Simulation summary

Bi1 Ga3 O6 (Cmc2_1)
functional: r2SCAN+rVV10
heat of formation: -1.9 eV/atom

Cr1 O11 Si4 (P1)
functional: r2SCAN+U+rVV10
heat of formation: -2.6 eV/atom

LuGa3O6 (P21/c)
functional: r2SCAN+rVV10
heat of formation: -2.6 eV/atom

Al8 Cu1 Fe6 Pd1 (R3m)
functional: r²SCAN
heat of formation: -0.3 eV/atom

BaPd3Si5 (R3m)
functional: r²SCAN
heat of formation: -0.5 eV/atom

Hf3 Mg1 N5 Na1 (Cm)
functional: r²SCAN
heat of formation: -1.6 eV/atom

Al3 Mg3 N5 (P2/m)
functional: HSE06
heat of formation: -1.1 eV/atom

Bi2 Hf1 Np1 O12 Pa2 (Cm)
functional: HSE06
heat of formation: -3.0 eV/atom